Simulation summary

DFT (PBEsol) run on RuCo5 (C2/m), (100) surface, 6.1 Å film (remark: doubtful) finished: near-Fermi-level density of states (DOS, window half-width ≈ 0.2 eV) = 1.620 states/eV per atom, spin polarization ratio near the Fermi energy = -32.89 %
DFT-LDA run on hcp Y (P6₃/mmc), (11-20)-oriented surface, 3.6 Å thick finished: near-Fermi-level density of states (DOS, window half-width ≈ 0.2 eV) = 3.329 states/eV per atom
r2SCAN meta-GGA run on orthorhombic BaH₂, substitutional lanthanum impurity at the barium site, 1 out of 8 finished: lattice parameter along the a axis = 6.673 Å, length of lattice vector b = 4.093 Å, unit-cell edge length c = 7.771 Å, mean distance between the dopant and its 9 nearest neighbours = 2.520 Å, per-atom volume change ΔV/V_0 = -4.024 %
DFT (PBE) run on Fe₃Co₂Ni (Cmmm), neutral iron antisite on the cobalt site, supercell size: 24 atoms finished: near-Fermi-level density of states (DOS, window half-width ≈ 0.4 eV) = 0.924 states/eV per atom, spin polarization ratio near the Fermi energy = -63.67 %, net spin magnetisation per cell = 49.83 Bohr magnetons, maximum local spin moment = 2.744 Bohr magnetons
HSE06 hybrid DFT run on SnGeSeTe (R3m), (11-20) surface, 8.5 Å film finished: electron affinity = 3.9 eV
DFT (PBEsol) run on Ca4GeN4 (P21/c), Pb substituting for Ge, 1 in 4 finished: ΔE_sub = 3.3 eV
DFT-LDA run on wurtzite MgTe, (10-10)-oriented surface, 11.9 Å thick finished: calculated electronic band gap = 2.3 eV [experimental value: bulk MgTe (β, wurtzite, P63mc): band gap 3.49 eV (direct)]
optB88-vdW run on beta-Si₃N₄ (P6₃/m), neutral hydrogen interstitial, supercell size: 42 atoms (remark: doubtful) finished: net spin magnetisation per cell = 0.440 Bohr magnetons, maximum local spin moment = 0.033 Bohr magnetons
DFT (PBE) run on ordered Ga₁.₅Al₀.₅S₃ (Cm) finished: mean atomic volume = 20 Å^3/atom
PBEsol+D3(BJ) run on β-Ge₃N₄ (P6₃/m), neutral missing nitrogen atom (site 2 of 2), supercell size: 28 atoms finished: calculated largest E_g near the Fermi energy = 1.288 eV, calculated energy gap between occupied and unoccupied states = 0.000 eV
PET-OMAD-S (machine-learned potential) run on Sn₄S₆TeSe (Cm) finished: E_f = -0.4 eV per atom
DFT (PBEsol) run on Ga3AlN3P (P3m1), In substituting for Ga (site 3 of 3), 1 in 12 finished: near-Fermi-level density of states (DOS, window half-width ≈ 0.4 eV) = 0.064 states/eV per atom
r2SCAN meta-GGA run on CsCNS (Pnma), (100)-oriented surface, 8.2 Å thick finished: average distance from each atom to its closest neighbor = 1.793 Å, geometric slab thickness excluding atomic radii = 7.563 Å, shortest nearest-neighbor distance = 1.179 Å
DFT (PBE) run on Sc2GaAl3N6 (C2/m), (100) surface, 13.6 Å film finished: calculated electronic band gap = 0.8 eV
DFT (PBE) run on KFe₂As₂ (I4/mmm), (101)-oriented surface, 3.6 Å thick finished: average distance from each atom to its closest neighbor = 2.541 Å, geometric slab thickness excluding atomic radii = 2.655 Å, shortest nearest-neighbor distance = 2.329 Å
DFT (PBE) run on Au₂Pb (Fd-3m), substitutional aluminum impurity at the lead site, 1 out of 8 finished: calculated energy gap between occupied and unoccupied states = 0.000 eV
PET-OMat-S (machine-learned potential) run on NiAs-type TiAs (P6₃/mmc), (11-20)-oriented surface, 9.0 Å thick finished: surface energy σ = 1.3 J m⁻²
DFT (PBE) run on ordered NiGe₀.₂₅Si₀.₇₅ (Pm), substitutional cobalt impurity at the silicon site (site 1 of 3), 1 out of 12 finished: lattice parameter along the a axis = 5.316 Å, length of lattice vector b = 3.273 Å, unit-cell edge length c = 5.781 Å, mean distance between the dopant and its 8 nearest neighbours = 2.513 Å, per-atom volume change ΔV/V_0 = -0.171 %
WC run on zinc-blende GaAs (F-43m), (110)-oriented surface, 4.1 Å thick finished: electron affinity = 3.6 eV [experimental value: electron affinity 4.07 eV (single crystal, (110) face, photoelectric threshold minus gap)]
DFT (PBEsol) run on Pt (Fm-3m), (001) surface, 21.8 Å film finished: E_vac − E_F = 5.7 eV [experimental value: Pt (Fm-3m): work function 5.3 eV (electrode metal)]
DFT (PBE) run on TiTaRu2 (P4/mmm), (110) surface, 8.8 Å film finished: near-Fermi-level density of states (DOS, window half-width ≈ 0.2 eV) = 0.725 states/eV per atom
DFT (PBEsol) run on NbCrAlC (P-6m2), (11-20)-oriented surface, 6.0 Å thick finished: average distance from each atom to its closest neighbor = 2.146 Å, geometric slab thickness excluding atomic radii = 4.474 Å, shortest nearest-neighbor distance = 1.896 Å
DFT (PBEsol) run on β-Sn3N4 (P63/m), neutral N interstitial, 28-atom cell finished: calculated largest E_g near the Fermi energy = 0.414 eV, calculated energy gap between occupied and unoccupied states = 0.000 eV [experimental value: undoped Sn3N4 (γ, spinel, Fd-3m): band gap 1.6 eV (direct, approximate)]
PET-MAD-S 1.6 (machine-learned potential) run on NaScAg₂P₂ (P-62m) finished: E_f = -0.6 eV per atom